Calculations on Hf4Ti3N7 (C2/m) (+2% uniaxial strain along [010]) with r²SCAN yield a lattice parameter a of 13.62 Å, a length of lattice vector b of 3.179 Å, a unit-cell parameter c of 7.611 Å, a mass density of 10.42 g cm⁻³, an average nearest-neighbour interatomic distance of 2.166 Å and a d_min(Ti–first shell) of 2.153 Å.